{"formula": "trigonal Cd2HgZn3Te6", "sg": "P3m1, No. 156", "xc": "GGA-PBEsol", "elastic constant C13 [GPa]": 29.06, "elastic constant C33 [GPa]": 82.08, "elastic constant C44 [GPa]": 15.30, "Poisson's ratio (Hill average)": 0.326, "longitudinal speed of sound in a polycrystal [km/s]": 3.324, "transverse speed of sound in a polycrystal [km/s]": 1.691}
{"formula": "Lu2Si2Se7", "sg": "C2/m", "xc": "r2SCAN+D3(BJ)", "remark": "doubtful: it includes the strain energy of another functional's geometry", "formation energy [eV per atom]": -1.0}
{"formula": "GaAl3As2P2", "sg": "P3m1", "xc": "LAK", "remark": "doubtful: it includes the strain energy of another functional's geometry", "formation energy [eV per atom]": -0.6}
{"formula": "cubic ScCo3B", "sg": "Pm-3m, No. 221", "xc": "GGA-PBEsol", "lowest optical phonon at the zone centre (negative if imaginary) [cm⁻¹]": 122.3}